First-principles data

Crystal, Space group, System, Method, Result
rhombohedral manganese carbodiimide, R-3m, (01-12) slab, the study of adsorption in HSE06 (starting from r²SCAN+rVV10's structures), ΔE_ads(CO) at the HSE06 level -0.13 eV
tetragonal CaLaAlO4, I4mm, -, HSEsol, formation energy -3.4 eV per atom
L11 PdAg, R-3m, (02-21) slab, r²SCAN+rVV10, surface formation energy 1.7 J m⁻²
rhombohedral Lu2FeAl3, R-3m, (12-32) slab, r2SCAN meta-GGA, surface formation energy 1.6 J m⁻²
tetragonal Ti3Mn2Rh, P4/mmm, (111) slab, r2SCAN meta-GGA, work function Φ 4.1 eV
tetragonal Ag2MgSnSe4, I-4, -, r2SCAN meta-GGA, crystallographic density Dx 5.12 g/cm³; decomposition energy ΔEd (compound minus competing phases) -6 meV atom⁻¹; cohesive energy of the solid 3.19 eV per atom
monoclinic AgRhTe4, P2/m, (101) slab, r²SCAN+rVV10, work function Φ 5.0 eV
tetragonal ZnBeGe2N4, I-4, point defect Pd_Ge, "the study of a defect (r²SCAN, against HSE06's band edges)", ΔHf of the defect at EF = E_VBM + Eg/2 in its most favorable growth limit 6.77 eV; defect formation energy at mid-gap on the lowest-energy site under the most favorable growth conditions 6.77 eV